| formula | space group | case | theory | remark | result |
|---|---|---|---|---|---|
| PbSiGe2 | No. 156 | neutral Ge vacancy defect (next to 4 Ge), 32-atom simulation cell | GGA-PBEsol | doubtful | N(E) within ~0.4 eV of EF 0.260 states/eV per atom |
| Ni8GeSi3 | No. 6 | - | GGA-PBE | - | N(E) within ~0.4 eV of EF 0.427 states/eV per atom |
| Rb6PAs | No. 187 | neutral Rb vacancy defect (next to 3 As, 1 P and 7 Rb), 24-atom simulation cell | GGA-PBE | - | N(E) within ~0.4 eV of EF 0.367 states/eV per atom |
| Y2InCu | No. 123 | - | r²SCAN | - | N(E) within ~0.4 eV of EF 0.725 states/eV per atom |
| kotulskite (palladium monotelluride) | No. 194 | neutral Pd vacancy defect, 32-atom simulation cell | GGA-PBEsol | - | N(E) within ~0.4 eV of EF 0.511 states/eV per atom |
| NbNiAl2 | No. 119 | - | r²SCAN | - | N(E) within ~0.4 eV of EF 0.786 states/eV per atom |
| TiAlO3 | No. 161 | - | GGA-PBE | - | N(E) within ~0.4 eV of EF 0.490 states/eV per atom; spin polarization P close to the Fermi level 97.73 %; highest spin magnetic moment among all atomic sites 1.120 Bohr magnetons |
| MgSnCdZnO4 | Pmmm | - | GGA-PBEsol | - | N(E) within ~0.4 eV of EF 0.122 states/eV per atom; Hill-averaged shear modulus GH 52.51 GPa; VRH Young's modulus 140.1 GPa; frequency of the highest optical mode at Γ in the computed cell 397.7 1/cm |
| B2 ScCu | No. 221 | W atom occupying a Sc lattice site, 1/16 substitution | r²SCAN | - | N(E) within ~0.4 eV of EF 0.734 states/eV per atom |
| Co3Ni2Si10 | No. 12 | neutral Si vacancy defect (site 2 of 5), 45-atom simulation cell | r²SCAN | - | N(E) within ~0.4 eV of EF 0.234 states/eV per atom |
| Ba3Sr | No. 194 | neutral Ba vacancy defect, 24-atom simulation cell | GGA-PBE | - | N(E) within ~0.4 eV of EF 1.297 states/eV per atom |
| Sn2S2SeTe | No. 156 | at a (0001) biaxial strain of -0.75%, indices referred to the ordered structure's axes | r2SCAN+rVV10 | - | N(E) within ~0.4 eV of EF 0.232 states/eV per atom |
| Ti5Se4 | I4/m | neutral Ti interstitial, 27-atom cell | r²SCAN | - | N(E) within ~0.4 eV of EF 0.688 states/eV per atom |
| TiSnS4 | P2/m | Hf substituting for Ti, 1 in 4 | PBE+D3(BJ) | - | N(E) within ~0.4 eV of EF 0.164 states/eV per atom |
| HfPtSi2 | No. 26 | neutral Si on the Pt site, 32-atom simulation cell | SCAN | - | N(E) within ~0.4 eV of EF 0.454 states/eV per atom |
| AgCuNiSn | No. 6 | In atom occupying an Ag lattice site (next to 2 Ag, 2 Cu, 4 Ni and 4 Sn), x_In = 12.5% | GGA-PBE | - | N(E) within ~0.4 eV of EF 0.427 states/eV per atom |
| Hf2Ti4C3N3 | P1 | Si substituting for C (site 3 of 3), 1 in 6 | GGA-PBEsol | - | N(E) within ~0.4 eV of EF 0.320 states/eV per atom |
| Ta2NbC3 | No. 164 | neutral C vacancy defect (next to 6 Ta), 24-atom simulation cell | GGA-PBEsol | - | N(E) within ~0.4 eV of EF 0.359 states/eV per atom |
| HfTi5N6 | No. 10 | W atom occupying a Ti lattice site (site 3 of 3), x_W = 20% | WC | - | N(E) within ~0.4 eV of EF 0.387 states/eV per atom |
| face-centered cubic gold | - | - | PBE+D3(BJ) | doubtful | N(E) within ~0.4 eV of EF 0.259 states/eV per atom |
| HfWN2 | No. 187 | - | GGA-PBE | - | N(E) within ~0.4 eV of EF 0.394 states/eV per atom |
| Zr10AlGaSn6 | No. 162 | Hf atom occupying a Zr lattice site (site 2 of 3), x_Hf = 5% | GGA-PBE | - | N(E) within ~0.4 eV of EF 0.643 states/eV per atom |
| HfZrCN | R3m | neutral Hf vacancy, 28-atom cell | GGA-PBEsol | - | N(E) within ~0.4 eV of EF 0.172 states/eV per atom |
| TiNbAl6 | No. 65 | vanadium atom occupying a Nb lattice site, 1/4 substitution | GGA-PBEsol | - | N(E) within ~0.4 eV of EF 0.340 states/eV per atom |
| HfZrH4 | No. 74 | neutral H vacancy defect (next to 6 H, 3 Hf and 1 Zr), 24-atom simulation cell | r2SCAN+D3(BJ) | - | N(E) within ~0.4 eV of EF 0.215 states/eV per atom |
| IrPdSi2 | Pmn21 | (100) surface, 3.5 Å film | r²SCAN | - | N(E) within ~0.4 eV of EF 0.557 states/eV per atom |
| WNbTe4 | - | neutral Nb vacancy defect in a sheet, 36-atom simulation cell | r²SCAN | - | N(E) within ~0.4 eV of EF 0.382 states/eV per atom |
| PdPtTe2 | No. 160 | Bi atom occupying a Te lattice site (next to 3 Pd), 1/14 substitution | optB88-vdW | - | N(E) within ~0.4 eV of EF 0.476 states/eV per atom |
| Nb3Ga2 | No. 127 | neutral Nb vacancy defect (6-fold site), 30-atom simulation cell | r²SCAN | - | N(E) within ~0.4 eV of EF 0.494 states/eV per atom |
| GeSb2Te4 (GST-124) | No. 166 | neutral Te vacancy defect (next to 3 Sb and 3 Te), 28-atom simulation cell | GGA-PBE | - | N(E) within ~0.4 eV of EF 0.540 states/eV per atom |
| WN | P63mc | C substituting for N, 1 in 18 | GGA-PBE | - | N(E) within ~0.4 eV of EF 0.668 states/eV per atom |
| L12 CuNi3 | - | - | GGA-PBE | - | N(E) within ~0.4 eV of EF 1.326 states/eV per atom; spin polarization P close to the Fermi level -51.54 %; direction-averaged Drude plasma frequency 5.780 eV; ⟨ρλ⟩ (orientational average) 6.553 10⁻¹⁶ Ω m²; mixing energy relative to Ni and Cu in the Fm-3m structure 33.23 meV/atom |